Calculated properties

LaPd2Cu3 (P6/mmm); r2SCAN; absorptive part of the interband relative permittivity at 0.5 eV: 112; absorptive part of the interband relative permittivity at 0.75 eV: 91; absorptive part of the interband relative permittivity at 1 eV: 51; absorptive part of the interband relative permittivity at 1.25 eV: 26; absorptive part of the interband relative permittivity at 1.5 eV: 18; absorptive part of the interband relative permittivity at 2 eV: 16
Pd7 W1 (I4/mmm, no. 139); r2SCAN; absorptive part of the interband relative permittivity at 0.5 eV: 102; absorptive part of the interband relative permittivity at 0.75 eV: 63; absorptive part of the interband relative permittivity at 1 eV: 68; absorptive part of the interband relative permittivity at 1.25 eV: 61; absorptive part of the interband relative permittivity at 1.5 eV: 49; absorptive part of the interband relative permittivity at 2 eV: 28
Ca3 Ni1 P4 (Immm, no. 71); r2SCAN; absorptive part of the interband relative permittivity at 3 eV: 7.4; absorptive part of the interband relative permittivity at 5 eV: 7.6
Ca5Sb3O (I4/mcm); r2SCAN+rVV10; absorptive part of the interband relative permittivity at 0.5 eV: 2.6; absorptive part of the interband relative permittivity at 0.75 eV: 0.26; absorptive part of the interband relative permittivity at 1 eV: 0.74; absorptive part of the interband relative permittivity at 1.25 eV: 1.7; absorptive part of the interband relative permittivity at 1.5 eV: 2.6; absorptive part of the interband relative permittivity at 2 eV: 5.0